Crystal; Space group; System; Method; Remark; Result
4H-silicon carbide; P6₃mc; W interstitial defect (Wᵢ), overall spin moment 1 μB when the defect charge is +1, 0 μB when it is 0; HISS + one-dimensional multiphonon theory with HSE06 coupling; "other routes probably dominate; such values missed their lab check badly, and real capture can be far faster"; σn (direct multiphonon, 300 K, q = +1) 7e-19 cm²
wurtzite GaN; P63mc; Pt on Ga's site, net spin 2 μB at charge +1 and 3 μB at charge 0; r2SCAN + one-dimensional multiphonon theory with HSE06 coupling; "other routes probably dominate; such values missed their lab check badly, and real capture can be far faster"; σn (direct multiphonon, 300 K, q = +1) 4.2e-20 cm²
IGZO; P2/m; H–F defect pair (Hᵢ–Fᵢ), cation-ordered structure, total magnetic moment 1 μB for q = +1 and 0 μB for q = 0; HSE06 + one-dimensional multiphonon theory; "the same atoms are lower as another defect; from an extrapolated curve; other routes probably dominate; such values missed their lab check badly, and real capture can be far faster"; "hole capture cross-section σp at room temperature via direct multiphonon emission, defect charge q = 0 before capture 1.4e-17 cm²; hole capture cross-section σp at 150 K via direct multiphonon emission, defect charge q = 0 before capture 6.4e-18 cm²; hole capture cross-section σp at 450 K via direct multiphonon emission, defect charge q = 0 before capture 1.9e-17 cm²; hole capture coefficient Cp at room temperature by direct multiphonon capture, initial charge state 0 1.1e-10 cm³/s; Ea of the hole-capture cross-section σp(T) around 300 K (initial charge state q = 0) 0.03 eV"
alpha-quartz silicon dioxide; P3₂21; Fe interstitial defect (Feᵢ), overall spin moment 4 μB when the defect charge is 0, 3 μB when it is -1; HISS + one-dimensional multiphonon theory with HSE06 coupling; "the carrier changes its orbital on the way; one vibration describes it poorly; from an extrapolated curve; such values missed their lab check badly, and real capture can be far faster"; σn (direct multiphonon, 300 K, q = 0) 6.5e-14 cm²